Al(N(CH3)2)(acac)* → Al(N(CH3)2)* + acac* on Al/Ru-terminated RuAl(110) (acac: acetylacetonate) was studied in optB88-vdW//rev-vdW-DF2 (remark: this method puts whole depositions too far uphill), where its ΔE_rxn (species adsorbed separately) equals 0.83 eV.